Pd2SiS6 (space group C2/m, #12); r²SCAN+D3(BJ); hole mass (harmonic mean over directions): 1.138 m_e; median energy of the optical transitions: 2.575 eV
C8H6N2O2S4 (space group P-1, #2), P = 0.5 GPa; r²SCAN-L; hole mass (harmonic mean over directions): 0.907 m_e
PNO (space group I212121); r²SCAN+D3(BJ); hole mass (harmonic mean over directions): 2.091 m_e
BaScAgTe3 (space group Cmcm, #63); TASK; hole mass (harmonic mean over directions): 0.319 m_e